Simulation summary

α-cristobalite SiO2(101) slab with single (Q3) silanols at a coverage of 4.9 nm⁻², N atom (in C7H20HfN3; bonded to H, C and Hf; accepting an H bond from O) of the adsorbed product of the step O-Hf(NEtMe)3* + MeNH2 → O-Hf(NHMe)(NEtMe)2* + HNEtMe (earlier: Hf(NEtMe)4 binds at O-H and loses NEtMe as HNEtMe), at a coverage of 0.61/nm²; HSE06 ΔSCF on r2SCAN+rVV10 geometries (remark: its lab check passed, but had no case like this; the product may have lower forms); N 1s binding energy (referenced to the vacuum level of the adsorbate-free surface, calibrated to one measured line): 403.35 eV
amorphous multicomponent oxide with In, Ga and Zn cations in a mole ratio of 2:3:1, O atom (bonded to 2 In and 1 Ga at 1.77 to 2.09 Å), undefected host, quenched structure no. 2; r2SCAN with semicore states (remark: such values missed their lab check; a learned potential made the glass); C_Q (e²qQ/h) of ¹⁷O: 4.17 MHz
reaction Rh(EtCp)(cod)* + O* → Rh(cyclo[CH2CH2CHCHCH2CHCHCH])(EtCp)* + OH* on Rh(211), cod: 1,5-cyclooctadiene; r2SCAN+rVV10//rev-vdW-DF2 (remark: the same calculation in rev-vdW-DF2 missed its lab check; the slab's lower magnetic state isn't used); activation barrier with respect to the separately adsorbed reactants: 1.75 eV
aqueous-phase ligand substitution step [TiF5(OH)]²⁻ + HF ⇄ [TiF6]²⁻ + H2O; ωB97M-V/SMD//B3LYP-D4 with 12 explicit outer waters (remark: not checked against measurements, and ωB97M-V/SMD's mean absolute error on binding constants is 1.8 log units); log K_eq at 25 °C: 6.2; standard-state reaction Gibbs free energy (25 °C): -35.4 kJ mol⁻¹
amorphous silicon nitride with 20 at.% incorporated H (SiN:H, simulated as Si44N62H26), reaction Si-H + H2S → Si-SH + H2 of one molecule with one Si-H bond, one representative scissile bond of 1.48 Å, first coordination shells: 2 H and 2 N around the attacked Si, 1 Si around the leaving H; r2SCAN+rVV10 (remark: this method missed its lab check on reaction energies; the glass is a bond-switching model); E_products − E_reactants (free molecule and empty glass as reactants, byproduct removed to the gas phase): 0.16 eV
the gas-phase dissociative ionization e⁻ + GaH2(SiMe3) → GaH(SiMe3)⁺ + H + 2 e⁻; B2GP-PLYP-D3(BJ)//ωB97X-D3(BJ) (remark: not checked against measurements); 0 K thermochemical limit for the reaction: 9.03 eV
gas-phase reaction N2H4 → NHNH + H2; r2SCAN-D4//PBE0-D3(BJ) (remark: not checked against measurements); reaction enthalpy Δ_rH at T = 298 K: 114.7 kJ mol⁻¹
gas-phase ion-pair formation e⁻ + Si(OMe)3(OiPr) → Si(OMe)2(OiPr)⁺ + OCH3⁻ + e⁻; r2SCAN-D4//ωB97X-D3(BJ) (remark: not checked against measurements); 0 K thermochemical limit for the reaction: 9.60 eV
monoclinic Ir3Si5 (P21/c, No. 14); rev-vdW-DF2; formation energy: -0.58 eV atom⁻¹
amorphous InGaO_x (In/Ga = 1/1), In atom (bonded to 5 O; 3.73 Å from the defect) at an O vacancy (charge 0; the missing O was bonded to 2 In and 1 Ga; nearest metals In at 1.6 Å, In at 1.8 Å, Ga at 2.2 Å, Ga at 3.6 Å and Ga at 3.7 Å); LAK on r2SCAN geometries (remark: such values missed their lab check, which had only other elements; a learned potential made the glass); ¹¹⁵In NQCC (C_Q): -348 MHz
SiH2F2 adsorbed on Ru/Si-terminated CsCl-type RuSi(110); r2SCAN+rVV10//rev-vdW-DF2 (remark: the same calculation in rev-vdW-DF2 missed its lab check on binding energies; some starts fell apart, so it may be short-lived); harmonic Gibbs free energy of adsorption at 10 Pa and 200 °C: -0.66 eV; harmonic Gibbs free energy of adsorption at 10 Pa and 300 °C: -0.40 eV; harmonic Gibbs free energy of adsorption at 10 Pa and 400 °C: -0.15 eV
Si(001)-(2×1):H surface, band of the Ge-H stretch of GeH2 bonded to two Si (the higher in wavenumber of 2 such; one mode per cell) at the reacting site before the step H* + H* → H2(g) (with one atom from each of two neighbouring top atoms that aren't dimerised (SiH-H and GeH-H); each site atom also has an outer H), 2.4 nm² surface cell; DFT-PBEsol; ω_harm: 2051 cm-1
an isolated pair of neutral As and Pb atoms, lowest electronic state found, relative to the separate atoms; scalar-relativistic CCSD(T) (remark: not checked against measurements); interatomic potential at 0.8 Å: 604.5 eV; interatomic potential at 0.9 Å: 371.0 eV; interatomic potential at 1 Å: 229.7 eV
gas-phase dissociative ionization e⁻ + IrCp(NH3) → Ir(NH3)⁺ + Cp + 2 e⁻; ωB97M-V//ωB97X-D3(BJ) (remark: not checked against measurements); 0 K thermochemical limit for the reaction: 10.22 eV
fluorine substituting for oxygen in amorphous InGaZnO4 generated with a cooling rate of 3 K/ps, O position with first-shell Ga at 1.89, 1.89, 1.92 Å in the undefected host, E_F at the CB minimum, (1/2)F2 and (1/2)O2 as energy references; HISS (remark: a learned potential made the glass; not checked against measurements; one site in one model; includes a lasting rearrangement of the glass); E_form, charge state +1: -0.63 eV; E_form, charge state -1: 0.08 eV
the reaction ZnCl2* → ZnCl* + Cl* on Co(0001); r2SCAN+rVV10//rev-vdW-DF2 (remark: the same calculation in rev-vdW-DF2 missed its lab check; the saddle is mainly another motion than the bond's breaking; further bonds break past the saddle); transition-state energy relative to the adsorbed reactant: 0.02 eV; E_TS relative to the gas-phase reactant: -1.76 eV